First-principles data

We ran rev-vdW-DF2 on O(ads) on H-precovered Ru(0001) (fcc-site H, θ_H = 1 ML) (coverage 0.99 per nm², reacted: OH (with H from the surface, on Ru)) (remark: not checked against measurements; other products may be lower) and found that its reactive adsorption energy from the gas (negative if exothermic) is -5.06 eV.
When SiHCl3 on clean Si0.5Ge0.5(100)-p(2×2) with buckled dimers (coverage 0.82 per nm², reacted: split into SiHCl2 (on Ge) and Cl (on Si), 1 Si-Cl bond opened) is calculated with ωB97M-V//r2SCAN+rVV10 (remark: the same calculation in r2SCAN+rVV10 missed its lab check; one random arrangement of the alloy; other products may be lower), the reactive adsorption energy from the gas (negative if exothermic) is -2.33 eV.
We ran ωB97M-V//r2SCAN+rVV10 on HBr adsorbed on hydroxylated monoclinic HfO2(-111), with 2.3 terminal OH, 2.3 bridging OH and 2.3 H2O per nm² (coverage 0.76 per nm², reacted: split into Br (on Hf) and H (on O), 1 Br-H bond opened) (remark: not checked against measurements; other products may be lower) and found that its reactive adsorption energy from the gas (negative if exothermic) is -1.69 eV.
We ran HSE06-D3//r2SCAN+rVV10 on HF on the clean rutile TiO2(110) surface (coverage 0.87 per nm², reacted: split into F (on Ti) and H (on O), 1 F-H bond opened) (remark: not checked against measurements; depends on the slab's thickness) and found that its reactive adsorption energy from the gas (negative if exothermic) is -1.63 eV.